Computed values

ωB97M-V//r2SCAN+rVV10 predicts that the reaction Zr* + 4 F* + NMe3(g) → Zr vacancy + ZrF4(NMe3)(g) at a top Zr atom (originally bonded to 6 F) on β-ZrF$_{4}$(100) surface (1.54 nm² cell) (remark: not checked against measurements) has an overall reaction energy per removed atom of 2.27 eV.